Simulation summary

transition-state theory on ωB97M-V//r²SCAN+rVV10 gives the reaction O-SiMe3* + H2O2 → O-SiMe2(OMe)* + H2O (oxidant's insertion; following O-H* + SiMe3(NMe2) → O-SiMe3* + HNMe2; the grafted Si is bonded to one O of the surface) on α-cristobalite SiO2(101) with 4.9 single silanols per nm² (1.63 nm² cell) (remark: not checked against measurements) a log k (base 10, s⁻¹) referenced to the adsorbed state, T = 300 °C of -6.3 and a log k (base 10, s⁻¹) referenced to the adsorbed state, T = 400 °C of -3.7.
transition-state theory on ωB97M-V//r²SCAN+rVV10 with a CCSD(T) cluster correction gives the reaction Si3H8(g) + H* → SiH3* + Si2H6(g) (exchange with a surface group; the molecule's Si atom gives one of its own H atoms to the leaving group, and takes the surface's) at a surface Si atom that is rebonded to a step on H-terminated Si(001)-(2×1) stepped surface whose SB step edges are rebonded (in-plane supercell area 4.73 nm²) (remark: not checked against measurements; a lower path may exist) a log k (base 10, s⁻¹) referenced to the adsorbed state, T = 800 °C of 3.2 and a log k (base 10, s⁻¹) referenced to the adsorbed state, T = 1000 °C of 4.7.